[LAK] tetragonal Cu2 Ni1 Pt1 Sc2 Sn2 (P4̄m2): density of electronic states g(E) within roughly 0.4 eV on either side of the Fermi level = 0.339 states/eV per atom
[DFT-r2SCAN] hexagonal Ge1 Y1 Zn1 (P6₃/mmc): density of electronic states g(E) within roughly 0.4 eV on either side of the Fermi level = 0.213 states/eV per atom
[DFT-PBEsol] tetragonal Co1 Pd1 Ti2 (P4/mmm), niobium dopant on a titanium site (Nb(Ti)), 1/16 substitution: density of electronic states g(E) within roughly 0.4 eV on either side of the Fermi level = 1.117 states/eV per atom, near-EF spin polarization = 3.88 %, net μ_spin per cell = 2.385 μ_B, largest on-site spin moment = 0.228 μ_B
[DFT-HSE06] orthorhombic Ba3 Ga2 Ge2 (Immm), zinc dopant on a gallium site (Zn(Ga)), 1/10 substitution: density of electronic states g(E) within roughly 0.4 eV on either side of the Fermi level = 0.300 states/eV per atom
[DFT-HSE06] tetragonal Al2 Nb1 Ni1 (I4̄m2): density of electronic states g(E) within roughly 0.4 eV on either side of the Fermi level = 0.620 states/eV per atom
[HISS] Y2BiO2 (I4/mmm): density of electronic states g(E) within roughly 0.4 eV on either side of the Fermi level = 0.104 states/eV per atom
[HISS] rhombohedral Ga3 Hf2 W1 (R3̄m): density of electronic states g(E) within roughly 0.4 eV on either side of the Fermi level = 0.369 states/eV per atom, arithmetic mean of the Voigt and Reuss shear moduli = 103.6 GPa, E_VRH = 257.6 GPa, elastic stiffness constant C11 = 281.2 GPa, elastic stiffness constant C12 = 96.87 GPa, elastic stiffness constant C13 = 110.3 GPa
[DFT-HSE06] CaNb3O8 (Cm), neutral Nb interstitial, 36-atom cell: density of electronic states g(E) within roughly 0.4 eV on either side of the Fermi level = 0.258 states/eV per atom
[LAK] tetragonal Ca1 Cd1 Ge1 (P4/nmm): density of electronic states g(E) within roughly 0.4 eV on either side of the Fermi level = 0.170 states/eV per atom
[DFT-PBEsol] monoclinic C2 Fe3 P2 Ru1 Sc2 (Cm): density of electronic states g(E) within roughly 0.4 eV on either side of the Fermi level = 0.541 states/eV per atom, enthalpy of mixing ΔH_mix from the Cmcm end members ScFe₂CP and ScRu₂CP = 11.06 meV atom⁻¹
[DFT (LDA)] orthorhombic Fe5 Pt3 (Cmmm): density of electronic states g(E) within roughly 0.4 eV on either side of the Fermi level = 1.000 states/eV per atom, near-EF spin polarization = -46.87 %, largest on-site spin moment = 2.814 μ_B
[PBEsol+U] cubic Np4 O3 S1 (Pm3̄m) (remark: doubtful): density of electronic states g(E) within roughly 0.4 eV on either side of the Fermi level = 0.526 states/eV per atom, near-EF spin polarization = 28.90 %
[r2SCAN+SOC] tetragonal Bi2 La1 Sn1 (P4/mmm), neutral native bismuth interstitial (Biᵢ), 32-atom supercell: density of electronic states g(E) within roughly 0.4 eV on either side of the Fermi level = 0.535 states/eV per atom
[DFT-r2SCAN] cubic Cu1 Pt7 (Fm3̄m), antimony dopant on a copper site (Sb(Cu)), 1/4 substitution (remark: doubtful): density of electronic states g(E) within roughly 0.4 eV on either side of the Fermi level = 1.058 states/eV per atom
[DFT (LDA)] tetragonal Ga6 Pu1 (P4/nbm), lead dopant on a gallium site (Pb(Ga)) (5-fold site), 1/24 substitution (remark: not the ground state): density of electronic states g(E) within roughly 0.4 eV on either side of the Fermi level = 1.199 states/eV per atom, near-EF spin polarization = 76.21 %, net μ_spin per cell = 21.78 μ_B, largest on-site spin moment = 4.998 μ_B
[DFT-HSE06] TiNi2Si6 (P-3m1), neutral Ni vacancy, 36-atom cell: density of electronic states g(E) within roughly 0.4 eV on either side of the Fermi level = 0.286 states/eV per atom
[v2-sregTM] orthorhombic Ge1 S1 (Amm2), gallium dopant on a germanium site (Ga(Ge)) (4-fold site), 1/12 substitution: density of electronic states g(E) within roughly 0.4 eV on either side of the Fermi level = 0.158 states/eV per atom
[DFT-PBEsol] cubic Ga4 Mn7 Ni1 V4 (P4̄3m) (remark: doubtful): density of electronic states g(E) within roughly 0.4 eV on either side of the Fermi level = 0.683 states/eV per atom, near-EF spin polarization = -57.21 %, largest on-site spin moment = 1.231 μ_B, enthalpy of mixing ΔH_mix from the Fm3̄m end members VMn₂Ga and VNi₂Ga = -12.71 meV atom⁻¹
[r2SCAN+rVV10] hexagonal Hf2 Ni3 Pt3 (P6₃/mmc), neutral vacancy on the nickel sublattice (V(Ni)), 48-atom supercell: density of electronic states g(E) within roughly 0.4 eV on either side of the Fermi level = 0.211 states/eV per atom
[r2SCAN+SOC] orthorhombic Ag5 Pt7 (Pmm2), gold dopant on a platinum site (Au(Pt)) (site 1 of 5), 1/21 substitution: density of electronic states g(E) within roughly 0.4 eV on either side of the Fermi level = 0.648 states/eV per atom
[DFT-PBEsol] hexagonal Au3 Sr1 Zn2 (P6/mmm), aluminum dopant on a zinc site (Al(Zn)), 1/12 substitution: density of electronic states g(E) within roughly 0.4 eV on either side of the Fermi level = 0.403 states/eV per atom
[TM] tetragonal In1 Mg6 Sn1 (P4/mmm), lead dopant on an indium site (Pb(In)), 1/8 substitution (remark: doubtful): density of electronic states g(E) within roughly 0.4 eV on either side of the Fermi level = 0.441 states/eV per atom
[DFT-HSE06] orthorhombic C4 Si3 Ta1 (Amm2): density of electronic states g(E) within roughly 0.4 eV on either side of the Fermi level = 0.205 states/eV per atom
[r2SCAN+D4] cubic Ag1 S2 (Pa3̄): density of electronic states g(E) within roughly 0.4 eV on either side of the Fermi level = 0.430 states/eV per atom